Formula & Symmetry & System & Functional & Valence band maximum below the vacuum level [eV] \\
\hline
CdZn3S4(11-20) & R3m, no. 160 & slab thickness = 9.6 Å & LDA & 6.10 \\
Ga2SiSe(110) & I-42d, no. 122 & slab thickness = 8.0 Å & PBEsol & 4.99 \\
Na2Li2HfO4(001) & C2/m, no. 12 & slab thickness = 6.1 Å & PBEsol & 4.19 \\
Zn5S3Se2 & Imm2 & (100) surface, 7.7 Å film & LDA & 6.15 \\
Cs3Rb3Bi2 & P3m1 & (11-20) surface, 12.9 Å film & HSE06 & 2.38 \\
CuAsSe2 & - & (100) film, thickness t ≈ 8 Å (ordered-cell indices), Bi substitution at the outermost As sites & MS0 & 4.38 \\
Ag3TeSe4(110) & Pmn2_1, no. 31 & slab thickness = 11.0 Å & mBEEF & 5.70 \\
LuAgTe2(100) & P-42_1m, no. 113 & slab thickness = 13.7 Å & HSE06 & 5.90 \\
GeO & Pmn21 & sheet, 4 layers & HSE06 & 5.32 \\
AuCoF6 & P-1, no. 2 & sheet, 1 layer thick & rVV10 & 8.24 \\
Sr2Cu2ZnO2Se2(100) & I4/mmm, no. 139 & slab thickness = 6.0 Å & LDA & 3.50 \\
SrO2 & - & (100) film, about 10 Å thick & HSE06 & 5.11 \\
MgPbS2(100) & C2/m, no. 12 & slab thickness = 5.6 Å & r2SCAN+rVV10 & 4.89 \\
CaZnSbH(11-20) & R-3m, no. 166 & slab thickness = 10.8 Å & HSE06 & 4.54 \\
LiSn3BiTe5 & - & (11-20) film, thickness t ≈ 9 Å (ordered-cell indices), Pb substitution at the outermost Sn sites & HSE03 & 4.49 \\
TiSn2Se6 & C2/m, no. 12 & sheet, 2L & r2SCAN+D3(BJ) & 6.00 \\
Rb2MgHF3 & - & (100) film, film thickness ca. 10 Å, Miller indices {100} in the underlying tetragonal lattice, Tl substitution at the outermost Rb positions & PBEsol & 5.10 \\
PbSn2SSe2(110) & I4/mmm, no. 139 & slab thickness = 5.9 Å & LDA & 4.35 \\
weissbergite (TlSbS2) & P-1, no. 2 & (001) facet, slab thickness = 11.2 Å & PBEsol & 4.96 \\
CaLaAsSe & R3m & (11-20) surface, 6.4 Å film & HISS & 3.91 \\
ScPb2BiO6 & P21/c & (010) surface, 11.7 Å film & PBEsol & 5.78 \\
SrCu2SiS4(100) & I-42m, no. 121 & slab thickness = 9.2 Å & r2SCAN & 5.02 \\
CrSCl & Pmmn, no. 59 & sheet, 2L & HSE06 & 7.41 \\
NiGaO3 & - & (001) film, thickness ≈ 9 Å, indexed as {0001} in the underlying hexagonal cell, Sc substituted for the outermost Ga & PBEsol & 6.05 \\